DFT results

Hf3Rh2In3 (space group P31m), Zn substituting for In, 1 in 18
functional: DFT (r2SCAN)
substitution energy E_sub: 0.3 eV

rhombohedral Sr₃Nb₂O₈ (space group R-3m, rhombohedral)
functional: evGW0@r²SCAN
calculated bandgap energy: 6.0 eV

tetragonal Ag₄Sn (space group I4/m, tetragonal), (110) surface plane, 13.8 Å thin film
functional: MS-PBEl
remark: doubtful: it includes the strain energy of another functional's geometry
E_surf: 0.9 J m-2

rhombohedral ordered PtTe₀.₁₂₅Se₀.₈₇₅ (space group R3m, rhombohedral)
functional: vdW-DF-cx
remark: doubtful: it includes the strain energy of another functional's geometry
energy of mixing ΔE_mix (reference states: PtTe and PtSe, both in space group R-3m): -0.065 meV atom⁻¹